First-principles data

- cubic CoSi (space group P2<sub>1</sub>3), boron atoms randomly occupying silicon lattice sites, 3.1 per 100 lattice sites, i.e. 6% of the Si sublattice, ferromagnetic initialization: GGA-PBEsol density of states at the Fermi level 0.45 states/(eV atom)
- Al (space group Fm-3m), randomly placed Re atoms on Al sites, 2.9 per 100 lattice sites: LDA on PBEsol geometries density of states at the Fermi level 0.39 states/(eV atom)
- amorphous Ru45Si30O25, melt-quenched: r²SCAN on PBEsol geometries (remark: its elements have begun to separate, so it may depend on the cell's size; a learned potential made the glass) N(E<sub>F</sub>) 0.51 states/(eV atom)
- IrAl (space group Pm-3m), randomly placed Cl atoms on Ir sites, 6.1 per 100 lattice sites, or 12% of the Ir sites: r²SCAN on PBEsol geometries (remark: many defects may have changed form on relaxing; not fully relaxed) density of states at the Fermi level 0.18 states/(eV atom)
- Mo (space group Im-3m), randomly placed Hf atoms on Mo sites, 3.0 per 100 lattice sites: GGA-PBEsol density of states at the Fermi level 0.52 states/(eV atom)
- cubic OsSi (space group Pm-3m), freestanding 2.97 nm (111) film, atomic layers: 35, termination: Si on both faces: PBEsol on rescaled r²SCAN geometries density of states at the Fermi level 0.188 states/(eV atom)
- HfSi2 (space group Cmcm), free-standing 2.43 nm thick (010) film, 16 atomic layers, both faces Si-terminated and cut 2.10 Å above the next Hf layer: PBEsol + non-self-consistent spin-orbit coupling on rescaled r²SCAN geometries density of states at the Fermi level 0.294 states/(eV atom)
- tetragonal Ta<sub>2</sub>Si (space group I4/mcm), freestanding nanowire (growth direction [110], diameter 0.48 nm), 10 atoms/cell, cell formula Ta<sub>6</sub>Si<sub>4</sub>: RPBE on rescaled r²SCAN geometries density of states at the Fermi level 0.477 states/(eV atom)